With DFT-HSE06, we obtain for a V_O-V_Al pair in theta-Al2O3 (No. 12) (charge 0, spin 1/2, on the Al site with 4 O at a mean 1.77 Å and the O site with 3 Al at a mean 1.83 Å, about Cs symmetry, nucleus: Al with 4 O at 1.75 to 1.80 Å, 4.32 Å from the atom with the most spin, mean of 2 alike) (remark: the isotropic part lacks core polarization) a smallest-magnitude principal value of the ²⁷Al hyperfine tensor of 0.24 MHz, an intermediate-magnitude principal value of the ²⁷Al hyperfine tensor of 0.30 MHz and a largest-magnitude principal component of A(²⁷Al) of 1.25 MHz.